DFT results

When O at the Σ9 (114)[1-10] symmetric tilt boundary in face-centred cubic Cu (interstitial solute, areal density 0.92 nm⁻²) is calculated with PBEsol + Landauer transport (remark: the same calculation in r2SCAN missed its lab check on pure metals' clean boundaries; a lower structure may exist; may not be converged), the solute contribution to the specific grain boundary resistance is 0.101 fΩ m², the resistance–area product (RA) is 0.219 fΩ m², the 1 − T̄ (T̄ = mean electron transmission probability) is 19.9 % and the Landauer conductance divided by cross-sectional area is 0.9092 ×10¹⁵ S/m².